Simulation summary

orthorhombic PbGe2Si2 (space group Imm2) (in the SnGe2Si2 lattice) was studied in GGA-PBEsol, where its density of electronic states g(E) within roughly 0.2 eV on either side of the Fermi level equals 0.080 states/eV per atom.